r2SCAN+U+rVV10 predicts that VO(SeO3)·H2O (P-1) has a mean electron effective mass of 4.30 electron masses.
r2SCAN+U predicts that MnUF6·3H2O (C2/c) has an electrons per atom (filled shells, O 2p) of 5.0, a band centre from the valence band top (filled shells, O 2p) of -5.43 eV, an electrons per atom (filled shells, H 1s) of 0.3, a band centre from the valence band top (filled shells, H 1s) of -8.44 eV, an electrons per atom (filled shells, F 2p) of 5.6 and a band centre from the valence band top (filled shells, F 2p) of -4.59 eV.
DFT-r2SCAN gives Ba3Au2Ga4 (C2/m) a bulk modulus of 46 GPa.
r2SCAN shifted to the HSE06 gap gives CuGd3O6 (P-1) a refractive index at long wavelengths of 2.24, an electronic permittivity of 5.03, a refractive index at 589 nm of 2.43, a birefringence at long wavelengths of 0.393, a birefringence at 589 nm of 0.586 and an onset of direct absorption at 1 per μm of 2.59 eV.
r2SCAN+rVV10 gives C6H7ClN2O3 (P21/c) an electron mass (along b) of 6.6 m_e and an electron mass (at 5° from [101]) of 15 m_e.
r2SCAN + SOC gives CsHf2As3O12 (R-3c) a valence spin splitting of 0.00 meV, a valence spin splitting coefficient α of 0.00 eV Å, a conduction spin splitting of 0.00 meV and a conduction spin splitting coefficient α of 0.00 eV Å.
DFT-r2SCAN gives Mg3Pd2Ga4 (C2/m) a width of hyperbolic range of 0.00 eV and a mean interband ε2 from 800 to 2500 nm of 44.
r2SCAN + SOC gives C17H20ClN (P2_1) a r2SCAN gap with the coupling of 3.78 eV.